Task: estimate the PBEsol result for diffusion of the interstitial Cu along the Σ9 (221)[1-10] symmetric tilt grain boundary in rock-salt TiN (remark: not checked against measurements).
Answer: ΔE_seg (reference: same defect in bulk TiN, negative = segregation favored) -6.48 eV